First-principles data

Mo$_3$Si (No. 223), Pd incorporated on the Mo sublattice (Pd$_{\mathrm{Mo}}$) | optB86b-vdW on r2SCAN geometries (remark: not checked against measurements) | defect formation energy of dissolved Pd, chemical potentials fixed by bulk Pd and bulk Mo: 1.39 eV
bare Cu(111), O atom (bonded to C and Si, and to Cu of the surface; one of 2 alike) of intact adsorbed SiMe(OMe)3, coverage 1.14 per nm² | PBEsol ΔSCF on r2SCAN+rVV10 geometries (remark: not checked against measurements; the hole is probably overscreened in this small cell) | core-level O 1s binding-energy shift (relative to O bonded to C and Si in gaseous SiMe(OMe)3, after adding the adsorbate-free surface's work function): -0.15 eV
surface reaction SiHCl$_3$_ad → SiCl$_3$_ad + H_ad on Si-terminated NbSi$_2$(10$\bar{1}$2) in the presence of 5.2 coadsorbed I per nm², 1.53 nm² surface supercell | rev-vdW-DF2 (remark: this method missed its lab check on clean surfaces' barriers; the surface itself rearranges) | E$_a$ from the adsorbed reactant: 0.89 eV
α-cristobalite SiO$_2$(101) with a surface NH$_2$ density of 4.9 nm⁻², etch step (*O)3Si(NH2) + HF(g) → (*O)2SiF(NH2) + *OH (HF breaking the Si-O back bond), 1.63 nm² supercell | r2SCAN+rVV10 (remark: the surface is metastable, as it has a lower form) | ZPE correction to the reactant adsorption energy: 0.07 eV | ΔZPE of reaction, from isolated reactants to product: 0.12 eV
Ta substituting for Cu at the (211) twin boundary in θ-CuAl2, 1.36 solute atoms per nm² | LAK + Landauer transport (remark: the same calculation in r2SCAN missed its lab check on pure metals' clean boundaries; may include another fault beside the boundary; a lower, rearranged form isn't counted; may not be converged) | change in specific resistance relative to the clean grain boundary: 0.167 fΩ m² | specific resistance: 1.12 fΩ m² | mean reflection coefficient for electrons: 51.0 % | Landauer conductance per unit cross-sectional area: 0.4570 ×10¹⁵ S/m²
c-In$_2$O$_3$, Ti–C defect pair (Ti$_{\mathrm{In}}$–C$_{\mathrm{O}}$), charge +2, spin 1/2, on the In site with 6 O at a mean 2.19 Å, about C1 symmetry, nucleus: In with 5 O at 2.09 to 2.18 Å, 3.5 Å from the atom with the most spin | PBEsol on HSE06 geometries (remark: the isotropic part lacks core polarization) | indium-115 isotropic HFC constant: 24.5 MHz | anisotropic ¹¹⁵In hyperfine interaction constant b (A∥ = a + 2b): 3.39 MHz
GeF$_3$-NHGe(OH)$_3$ + H$_3$O⁺ acid hydrolysis reaction (aq, Ge–N cleavage, cluster model of oxidized Ge nitride surface), plus 3 explicit H2O, etchant conc. 1 M, proceeding associatively | ωB97M-V/SMD//B3LYP-D4 (remark: this method missed its lab check; probably too high, as the hydronium must stay beside the bond) | electronic energy of adduct INT3 minus the sum of the electronic energies of the isolated reactants: -97.0 kJ/mol | electronic energy of the fourth transition state relative to the separated reactants (Ge-O forms): -88.9 kJ/mol | ΔE$_{elec}$ of adduct IM4 relative to the isolated reactants: -125.6 kJ/mol | relative electronic energy of the Ge–N bond-breaking transition state TS5 (separated reactants as zero): -75.9 kJ/mol | electronic energy of the exit-channel complex relative to the separated-reactant asymptote: -130.7 kJ/mol
interfacial Cl at coincident Ru(0001)/TaN(0001) (WC type, Ta-terminated), A = 1.01 nm² per solute, coincidence lattice of 16:13 surface meshes, azimuthal rotation 13.9°, TaN strained by 2.2% and 2.2% | GGA-PBEsol (remark: not checked against measurements; an idealized interface, with no sites tried inside the TaN) | E$_{seg}$ at the most favorable segregation site, relative to a substitutional site in bulk Ru (negative if bound): -1.41 eV
Si–H oxidation in Si(SiH$_3$)(OH)$_2$–H (Si cluster model) by H$_2$SO$_5$(aq), 3 more H2O in the explicit shell, preassociated etchant at 1 mol/L, alternative to the lowest route, oxidation in one elementary step | ωB97M-V/SMD//B3LYP-D4 (remark: this method missed its lab check; probably too high, as this functional overestimates saddles with a long O-O bond) | ΔG‡(25 °C, largest rise from reactants or any earlier minimum): 129.2 kJ/mol
amorphous Hf$_2$Si$_2$O$_5$N$_2$ network, reaction Hf-O + H2 → Hf-H + H-O of one molecule with one Hf-O bond, one typical scissile bond (2.33 Å), attack at Hf bearing 5 O and 2 N, leaving-group O attached to 1 Si and 2 Hf at 87° and 108° to the scissile bond | r2SCAN+rVV10 (remark: this method missed its lab check on reaction energies; a learned potential made the glass; other bonds change too; the search is unsure in glasses with a metal; the attacked bond doesn't fully break) | G(products) − G(reactants) at 25 °C with each gas at 1 bar: 1.70 eV | G(products) − G(reactants) at 400 °C with each gas at 1 bar: 2.20 eV | G(products) − G(reactants) at 900 °C with each gas at 1 bar: 2.88 eV
NH$_2$–H bond-breaking step NH$_3$* → NH$_2$* + H* on Al-terminated D023-ZrAl$_3$(110) | RPBE//rev-vdW-DF2 | E$_a$ from the adsorbed reactant: 1.10 eV | saddle-point energy with respect to the gaseous reactant: 0.49 eV
hydroxylated α-Al2O3(1-102), with 4.1 terminal OH and 4.1 bridging OH per nm², surface Al atom (bonded to 5 O, and to C of the adsorbate; 1.4 Å below the adsorbate-free surface's top heavy atom) beside reacted AlMe3 (split into C2H6Al (on Al and O) and CH3 (on Al)), coverage 0.82 per nm² | PBEsol ΔSCF on r2SCAN+rVV10 geometries (remark: its lab check passed, but had no case like this; other products may be lower) | Al 2p3/2 core-level shift with respect to the substrate line: -0.25 eV